First-principles data

a FeTaGe(210) slab (space group Pnma, #62) was studied in DFT (r2SCAN), where its surface energy σ equals 1.75 J/m2.
Within DFT (r2SCAN), a CdPbF₆(011̄2) slab (space group R3̄, #148) is found to have a surface energy σ of 0.35 J/m2.
Within r²SCAN+rVV10, a MgBa₂P₂(011) slab (space group Cmc2₁, #36) is found to have a surface energy σ of 0.74 J/m2.
an Ag₃CsSe₂(310) slab (space group C2/m, #12) was studied in DFT (r2SCAN), where its surface energy σ equals 0.30 J/m2.